Simulation summary

[HSEsol] (010) Al2O3 surface (C2/c), slab thickness = 5.7 Å: conduction band minimum below the vacuum level = 3.2 eV [measured: Al2O3 (amorphous): electron affinity = 3 eV]
[N12] (11-20) Mg2CdHgSe4 surface (P3m1), slab thickness = 10.7 Å: conduction band minimum below the vacuum level = 4.0 eV
[r2SCAN+D3(BJ)] (010) CdSiPAs surface (Cc), slab thickness = 4.1 Å: conduction band minimum below the vacuum level = 4.3 eV
[r²SCAN] (010) BiTaO4 surface (Cm), slab thickness = 3.9 Å: conduction band minimum below the vacuum level = 3.3 eV
[HSE12] (100) NaNiO2 surface (Pmmn), slab thickness = 5.6 Å (remark: doubtful: this k-mesh is coarse for a metal): conduction band minimum below the vacuum level = 3.1 eV
[HSE] (110) Fr4HfTe4 surface (I-42m), slab thickness = 16.4 Å: conduction band minimum below the vacuum level = 1.7 eV
[HSE] (100) KAg2VO4 surface (I-42m), slab thickness = 11.6 Å: conduction band minimum below the vacuum level = 3.5 eV
[HSE] (001) CaMgTaN3 surface (P2_1/m), slab thickness = 7.7 Å: conduction band minimum below the vacuum level = 3.0 eV